Ca2GaSi (Amm2), (010) surface, 4.4 Å film / SevenNet-0 (machine-learned potential) / specific surface energy: 0.65 J/m^2
BiLa2Rh2 (P4/mbm) / PET-OMAD-S (machine-learned potential) (remark: without LO-TO splitting) / highest phonon wavenumber at q = 0 (without LO–TO splitting): 140 cm-1
IrRu7Si8 (Fmmm), neutral point defect Vac_Ru (site 2 of 3), 32-atom cell / TASK (remark: doubtful) / DOS within ~0.4 eV of E_F: 0.153 states/eV per atom
HfRh2Zn (P4/mmm), neutral C interstitial, 32-atom cell, from the pure elements / DFT-HSE06 (remark: doubtful: it includes the strain energy of another functional's geometry) / ΔE_f: 3.44 eV
AgPtScZn(110) slab (F-43m), 6.8 Å film / DFT (LDA) / DOS within ~0.2 eV of E_F: 0.615 states/eV per atom
C2SiTi (P-4m2), point defect P_C, 6.25% P / r2SCAN+D3(BJ) (remark: doubtful) / total magnetic moment per cell: 0.000 μ_B / max. atomic spin moment m_s: 0.000 μ_B
AgO4S(100) slab (I-4), 5.9 Å film / MS-PBEl / electron work function: 7.17 eV
Co3NiPt4(100) slab (I4/mmm), 9.4 Å film / EAM (force field) / specific surface energy: 2.54 J/m^2
BiGeSbTe4 (C2/m) / r2SCAN+rVV10 / calculated minimum direct band gap: 0.568 eV [experiment: BiGeSbTe4 (trigonal, R-3m): band gap = 0.2 eV]
NiPtTiZn (I-4m2), point defect Ta_Ti, 1 in 8 / DFT-r2SCAN / DOS within ~0.4 eV of E_F: 0.675 states/eV per atom
CsNa2RbSSe (Imm2) / DFT-PBEsol / formation energy from the elements: -1.09 eV/atom
ScIn3N4 (R3m) / DFT-HSE06 / calculated largest spacing between adjacent energy levels near the Fermi level: 1.316 eV / calculated highest occupied to lowest unoccupied eigenvalue gap: 1.316 eV